According to DD-PBE0 on HSE06 geometries, Zr_Hf–La_Hf in monoclinic HfO₂ (charge 0, spin 1/2, about C1 symmetry, nucleus: Hf with 7 O at 2.02 to 2.46 Å, 2.04 Å from the atom with the most spin) (remark: the isotropic part lacks core polarization) has an isotropic component of the ¹⁷⁷Hf hyperfine tensor of -21.7 MHz and an axial part (A∥ − A_iso)/2 of the ¹⁷⁷Hf hyperfine tensor of -0.93 MHz.